* strontium zinc indium germanide (Sr2Zn4InGe3) in P-4m2: r²SCAN absorption of a small sphere in water (400 to 700 nm) 11 μm²/μm³, absorption of a small sphere in water (700 to 1350 nm) 6.9 μm²/μm³
* barium nickel germanide (Ba2Ni3Ge2) in Pmma: r²SCAN absorption of a small sphere in water (400 to 700 nm) 24 μm²/μm³, absorption of a small sphere in water (700 to 1350 nm) 6.1 μm²/μm³
* Zr-Pt-In compound ZrPt2In7 in I4/mmm: r²SCAN absorption of a small sphere in water (400 to 700 nm) 13 μm²/μm³, absorption of a small sphere in water (700 to 1350 nm) 5.5 μm²/μm³
* Ba2YSe3 in P-3m1: r2SCAN+rVV10 absorption of a small sphere in water (400 to 700 nm) 2.4 μm²/μm³, absorption of a small sphere in water (700 to 1350 nm) 27 μm²/μm³
* Ta6NiRu in Pm-3: r²SCAN absorption of a small sphere in water (400 to 700 nm) 9.4 μm²/μm³, absorption of a small sphere in water (700 to 1350 nm) 2.7 μm²/μm³
* CaNiIrGe2 in I-4m2: r²SCAN absorption of a small sphere in water (400 to 700 nm) 19 μm²/μm³, absorption of a small sphere in water (700 to 1350 nm) 6.9 μm²/μm³
* LaPdAuAl2 in P4/nmm: r²SCAN absorption of a small sphere in water (400 to 700 nm) 26 μm²/μm³, absorption of a small sphere in water (700 to 1350 nm) 5.7 μm²/μm³
* Mg5Pt6Ge in Cmmm: r²SCAN absorption of a small sphere in water (400 to 700 nm) 18 μm²/μm³, absorption of a small sphere in water (700 to 1350 nm) 5.0 μm²/μm³
* niobium boride (Nb3B2) in P4/mbm: r²SCAN absorption of a small sphere in water (400 to 700 nm) 11 μm²/μm³, absorption of a small sphere in water (700 to 1350 nm) 4.3 μm²/μm³
* vanadium sulfide (V5S4) in I4/m: r²SCAN absorption of a small sphere in water (400 to 700 nm) 15 μm²/μm³, absorption of a small sphere in water (700 to 1350 nm) 4.2 μm²/μm³
* Ba-Pd-Au compound Ba2PdAu2 in C2/m: r²SCAN absorption of a small sphere in water (400 to 700 nm) 23 μm²/μm³, absorption of a small sphere in water (700 to 1350 nm) 9.3 μm²/μm³
* BiAlSbO6 in P-31c: r²SCAN absorption of a small sphere in water (400 to 700 nm) 14 μm²/μm³, absorption of a small sphere in water (700 to 1350 nm) 12 μm²/μm³